Simulation summary

PBEsol+DMFT predicts that rhombohedral titanium telluride TiTe2 (space group #166) has a max. long-lived d moment (PM state) of 0.115 μB, a maximum equal-time d-shell moment of 1.536 μB and a quasiparticle mass renormalization of 1.154. PBEsol+DMFT gives CsCl-type NiAl a max. long-lived d moment (PM state) of 0.046 μB and a maximum equal-time d-shell moment of 0.931 μB. PBEsol+DMFT predicts that the point defect Li_i⁰ in tetragonal Cu2 Mn1 Se4 Si1 (space group #121) (supercell of 32 atoms) has a max. long-lived d moment (PM state) of 4.790 μB and a maximum equal-time d-shell moment of 4.813 μB. PBEsol+DMFT predicts that tetragonal manganese nickel arsenide MnNi14As (space group #123) has a max. long-lived d moment (PM state) of 3.572 μB and a maximum equal-time d-shell moment of 3.729 μB.